DFT results

Formula, Case, Method, Remark, Ionisation energy (mean of both faces) [eV], Electron affinity (mean of both faces) [eV], Calculated band gap (counting any surface states) [eV]
vacuum-separated ZrO2 (101) slab containing 8 cation planes and constructed from the tetragonal structure (space group P42/nmc), "indexed on a 3.6 × 3.6 × 5.2 Å cell, in-plane lattice relaxed, with areas as cut, bare", one-shot HSE06 on r2SCAN+rVV10 orbitals and geometries, not checked against measurements; the k-mesh can miss a band edge, 8.07, 2.58, 5.49